First-principles data

According to r2SCAN+rVV10, trigonal La$_{6}$Co$_{2}$Pd in P$\bar{3}$1m has a monolayer thickness between outermost atomic centers of 2.86 Å, a relaxation strain of the exfoliated layer of 2.5 %, an interlayer spacing in the crystal of 6.69 Å and a shortest interatomic distance between layers of 4.17 Å.
At the r2SCAN+rVV10 level, monoclinic Ta$_{4}$Pt$_{3}$S$_{16}$ in C2/m shows a monolayer thickness between outermost atomic centers of 3.62 Å, an interlayer spacing in the crystal of 5.88 Å and a shortest interatomic distance between layers of 3.35 Å.
At the r2SCAN+rVV10 level, monoclinic Ta$_{2}$VTe$_{6}$ in C2/m shows a monolayer thickness between outermost atomic centers of 3.65 Å, an interlayer spacing in the crystal of 6.96 Å and a shortest interatomic distance between layers of 4.01 Å.
At the r2SCAN+rVV10 level, monoclinic NiCrSe$_{4}$ in P2/m shows a monolayer thickness between outermost atomic centers of 2.92 Å, an interlayer spacing in the crystal of 5.29 Å and a shortest interatomic distance between layers of 3.30 Å.
According to r2SCAN+rVV10, trigonal NbBS in P$\bar{3}$m1 has a monolayer thickness between outermost atomic centers of 6.44 Å, a relaxation strain of the exfoliated layer of 0.0 %, an interlayer spacing in the crystal of 9.53 Å and a shortest interatomic distance between layers of 3.60 Å.
At the r2SCAN+rVV10 level, MnPS3 in P-31m shows a monolayer thickness between outermost atomic centers of 3.24 Å, a relaxation strain of the exfoliated layer of 0.0 %, an interlayer spacing in the crystal of 6.50 Å and a shortest interatomic distance between layers of 3.81 Å.
According to r2SCAN+U+rVV10, triclinic vanadium(IV) carbonate (V(CO$_{3}$)$_{2}$) in P$\bar{1}$ has a monolayer thickness between outermost atomic centers of 2.29 Å, an interlayer spacing in the crystal of 4.81 Å and a shortest interatomic distance between layers of 3.02 Å.
At the r2SCAN+rVV10 level, Hg(PF6)I in P1 shows a monolayer thickness between outermost atomic centers of 4.89 Å, an interlayer spacing in the crystal of 6.27 Å and a shortest interatomic distance between layers of 3.12 Å.
At the r2SCAN+rVV10 level, monoclinic AuAt in C2/m shows a monolayer thickness between outermost atomic centers of 3.99 Å, an interlayer spacing in the crystal of 6.78 Å and a shortest interatomic distance between layers of 3.96 Å.
At the r2SCAN+rVV10 level, orthorhombic PuSBr in Pmmn shows a monolayer thickness between outermost atomic centers of 6.43 Å, an interlayer spacing in the crystal of 7.75 Å and a shortest interatomic distance between layers of 3.73 Å.
According to r2SCAN+rVV10, rhombohedral BiSbTe$_{2}$S in R3m has a monolayer thickness between outermost atomic centers of 6.94 Å, a relaxation strain of the exfoliated layer of -0.3 %, an interlayer spacing in the crystal of 10.10 Å and a shortest interatomic distance between layers of 4.00 Å.
According to r2SCAN+rVV10, rhombohedral BaCa$_{3}$I$_{8}$ in R$\bar{3}$m has a monolayer thickness between outermost atomic centers of 3.60 Å, a relaxation strain of the exfoliated layer of -0.2 %, an interlayer spacing in the crystal of 6.96 Å and a shortest interatomic distance between layers of 4.21 Å.
According to r2SCAN+rVV10, TaIrSe4 in Pmn21 has a monolayer thickness between outermost atomic centers of 3.57 Å, an interlayer spacing in the crystal of 6.25 Å and a shortest interatomic distance between layers of 3.64 Å.
According to r2SCAN+rVV10, Si2Te3 in P-31m has a monolayer thickness between outermost atomic centers of 3.63 Å, a relaxation strain of the exfoliated layer of -0.2 %, an interlayer spacing in the crystal of 7.11 Å and a shortest interatomic distance between layers of 3.97 Å.
According to r2SCAN+rVV10, monoclinic La$_{4}$CoN in C2/m has a monolayer thickness between outermost atomic centers of 2.89 Å, an interlayer spacing in the crystal of 6.47 Å and a shortest interatomic distance between layers of 4.15 Å.
According to r2SCAN+rVV10, monoclinic diarsenic trioxide (As$_{2}$O$_{3}$) in P2$_{1}$ (layer: kind 2 of 2) has a monolayer thickness between outermost atomic centers of 2.11 Å, an interlayer spacing in the crystal of 4.31 Å and a shortest interatomic distance between layers of 2.89 Å.
According to r2SCAN+rVV10, monoclinic AgPSe$_{4}$ in C2/c has a monolayer thickness between outermost atomic centers of 6.32 Å, a relaxation strain of the exfoliated layer of 0.0 %, an interlayer spacing in the crystal of 8.80 Å and a shortest interatomic distance between layers of 3.66 Å.
According to r2SCAN+rVV10, monoclinic CuP$_{4}$Se$_{3}$Cl in P2$_{1}$/c has a monolayer thickness between outermost atomic centers of 9.88 Å, an interlayer spacing in the crystal of 12.10 Å and a shortest interatomic distance between layers of 3.37 Å.
At the r2SCAN+rVV10 level, monoclinic CuAl$_{2}$(SeO$_{3}$)$_{4}$ in P2$_{1}$/c shows a monolayer thickness between outermost atomic centers of 5.43 Å, an interlayer spacing in the crystal of 7.51 Å and a shortest interatomic distance between layers of 2.95 Å.
According to r2SCAN+rVV10, TlBiHg2Br8 in P-1 has a monolayer thickness between outermost atomic centers of 4.05 Å, an interlayer spacing in the crystal of 6.21 Å and a shortest interatomic distance between layers of 3.12 Å.
According to r2SCAN+rVV10, AgTaO(SeO3)2 in Cmcm has a monolayer thickness between outermost atomic centers of 4.49 Å, an interlayer spacing in the crystal of 5.34 Å and a shortest interatomic distance between layers of 2.81 Å.
At the r2SCAN+rVV10 level, Ac2GeI2 in R-3m shows a monolayer thickness between outermost atomic centers of 7.71 Å, a relaxation strain of the exfoliated layer of 0.0 %, an interlayer spacing in the crystal of 11.01 Å and a shortest interatomic distance between layers of 4.26 Å.
At the r2SCAN+rVV10 level, Fe2RhSe4 in C2/m shows a monolayer thickness between outermost atomic centers of 3.31 Å, an interlayer spacing in the crystal of 6.23 Å and a shortest interatomic distance between layers of 3.51 Å.
According to r2SCAN+U+rVV10, orthorhombic TiBrCl in Pmn2$_{1}$ has a monolayer thickness between outermost atomic centers of 3.11 Å, an interlayer spacing in the crystal of 6.07 Å and a shortest interatomic distance between layers of 3.79 Å.
At the r2SCAN+rVV10 level, RbNbOBr2Cl2 in C2 shows a monolayer thickness between outermost atomic centers of 3.76 Å, an interlayer spacing in the crystal of 6.18 Å and a shortest interatomic distance between layers of 3.70 Å.
At the r2SCAN+rVV10 level, rhombohedral BaSrRhCu in R3m shows a monolayer thickness between outermost atomic centers of 3.88 Å, a relaxation strain of the exfoliated layer of 0.9 %, an interlayer spacing in the crystal of 8.07 Å and a shortest interatomic distance between layers of 4.78 Å.
According to r2SCAN+rVV10, hexagonal Ba$_{2}$RhCu in P6$_{3}$/mmc has a monolayer thickness between outermost atomic centers of 3.96 Å, a relaxation strain of the exfoliated layer of 0.7 %, an interlayer spacing in the crystal of 8.33 Å and a shortest interatomic distance between layers of 4.97 Å.
At the r2SCAN+rVV10 level, monoclinic Ba$_{3}$Sb in P2$_{1}$/m shows a monolayer thickness between outermost atomic centers of 7.88 Å, an interlayer spacing in the crystal of 11.20 Å and a shortest interatomic distance between layers of 4.59 Å.
According to r2SCAN+rVV10, monoclinic palladium(II) sulfite (PdSO$_{3}$) in P2$_{1}$/m has a monolayer thickness between outermost atomic centers of 3.66 Å, an interlayer spacing in the crystal of 5.06 Å and a shortest interatomic distance between layers of 2.95 Å.
According to r2SCAN+rVV10, monoclinic RhSe$_{4}$ in P2$_{1}$/c has a monolayer thickness between outermost atomic centers of 3.79 Å, an interlayer spacing in the crystal of 6.66 Å and a shortest interatomic distance between layers of 3.45 Å.
According to r2SCAN+rVV10, monoclinic NbIrSe$_{4}$ in Cm has a monolayer thickness between outermost atomic centers of 3.51 Å, a relaxation strain of the exfoliated layer of -0.2 %, an interlayer spacing in the crystal of 6.22 Å and a shortest interatomic distance between layers of 3.59 Å.
According to r2SCAN+rVV10, MnNb2Te6 in C2/m has a monolayer thickness between outermost atomic centers of 4.02 Å, an interlayer spacing in the crystal of 6.49 Å and a shortest interatomic distance between layers of 3.68 Å.